First-principles data

HSE12 predicts that Ta4CN3 in P2/m, no. 10 has a volume of 11 Å3/atom.